Calculated properties

rev-vdW-DF2 gives the reaction Cu(cyclo[CH2CH2CHCHCH2CHCHCH])* → Cu* + cyclo[CH2CH2CHCHCH2CHCHCH]* on Al/Cu-terminated θ-CuAl2(101) (remark: the saddle has no imaginary mode on a rigid slab; the surface itself rearranges) a Cu-C bond length in the transition state (breaking bond) of 3.82 angstrom, a net charge on the adsorbate at the saddle point (Bader partitioning) of -2.04 e and a ΔZPE‡ (forward) of 0.01 eV.